Computed values

* CsLa3O5 [R3m]: DFT-r2SCAN D_calc 5.70 g/cm3, cohesive energy per atom 5.88 eV atom⁻¹